DFT results

At the MACE-MPA-0 (machine-learned potential) level, ordered InAl₀.₇₅Ga₀.₂₅O₃ [R3, #146] (remark: doubtful: the cell and its end members may not have kept one structure) shows a ΔE_mix vs. R3c InAlO₃ and R3c InGaO₃ of 2.954 meV/atom.
At the hybrid DFT (HSE06) level, ordered InAl₀.₅Ga₀.₅O₃ [R3, #146] (remark: doubtful: it includes the strain energy of another functional's geometry) shows a ΔE_mix vs. R3c InAlO₃ and R3c InGaO₃ of 3.451 meV/atom.